Calculated properties

CCSD(T)//PBE0-D3(BJ) predicts that the gas-phase reaction BiH2(NiPr2) → BiH3 + iPrN=CMe2 (remark: not checked against measurements) has an activation enthalpy at 298 K (one step) of 235.8 kJ/mol.